1. SrPbZr2O6 (I4mm): MACE-MPA-0 (machine-learned potential) (remark: without LO-TO splitting) highest-frequency Γ mode without LO–TO splitting 780 cm^-1
2. SrPbTi2O6 (I4mm): MACE-MPA-0 (machine-learned potential) elastic stiffness c11 280.0 GPa, elastic stiffness c12 75.51 GPa, elastic stiffness c13 72.06 GPa, elastic stiffness c33 80.44 GPa, elastic stiffness c44 -9.96 GPa